Crystal & Space group & Method & Remark & Result & measured \\
\hline
Li2SrMgP2 & P3m1 & DFT-r2SCAN & - & formation energy -1.0 eV atom⁻¹ & - \\
Sr2CrMoO6 & P2_1/c & r2SCAN+U & - & max. atomic moment 2.31 Bohr magnetons; μ_0M_s 0.19 T; energetic preference for ferromagnetism over the lowest-lying alternative ordering -77 meV per magnetic atom & - \\
manganese(II) tantalate (MnTa2O6) & Pbcn & r2SCAN+U & - & net magnetization 0.0 μB/atom & - \\
AcNb4O6 & P4/mmm & DFT-r2SCAN & - & ρ_calc 8.11 g/cm3; cohesive energy per atom 6.89 eV atom⁻¹; total DOS at the Fermi energy 0.34 per eV per atom & - \\
LuOBr & R-3m & DFT-PBE & - & ρ_calc 6.71 g/cm3; E_hull (compound itself excluded from the hull) -57 meV per atom; cohesive energy per atom 5.74 eV atom⁻¹ & - \\
NaLi(N3)2 & P-1 & DFT-r2SCAN & - & net magnetization 0.0 μB/atom & - \\
α-MoSi2 & I4/mmm & DFT-r2SCAN & - & incompressibility 220 GPa & bulk modulus = 191.8 GPa (tetragonal, sample density 5.991 g/cm3, about 96% dense) \\
MoTeS & I-4m2 & r2SCAN+D4 & - & cell volume per atom 22 Å³ per atom & - \\
Cs2AgFeF6 & R-3m & r2SCAN+U & - & ρ_calc 4.94 g/cm3; E_hull (compound itself excluded from the hull) 14 meV per atom & - \\
MnFePt2 & Pmmm & DFT-r2SCAN & - & ρ_calc 14.56 g/cm3; E_hull (compound itself excluded from the hull) 16 meV per atom; cohesive energy per atom 5.35 eV atom⁻¹; total DOS at the Fermi energy 0.46 per eV per atom & - \\
TmIr2B & P6222 & DFT-PBE & 4f moments left out & net magnetization 0.0 μB/atom & - \\
BC5 & P3m1 & DFT-PBE & - & net magnetization 0.0 μB/atom & - \\
CuFe2F8 & C2/m & r2SCAN+U & - & ρ_calc 3.82 g/cm3; E_hull (compound itself excluded from the hull) 68 meV per atom & - \\
lead difluoride (PbF2) & P6_3mc & r2SCANh & - & formation energy -2.5 eV atom⁻¹ & PbF2 (phase not stated): formation enthalpy = -664 kJ/mol (298 K) \\
Cs2FeAlO4 & Pmn2_1 & DFT-PBE & - & net magnetization 0.0 μB/atom & - \\
C14 LuMg2 & - & DFT-r2SCAN & - & formation energy -0.1 eV atom⁻¹ & - \\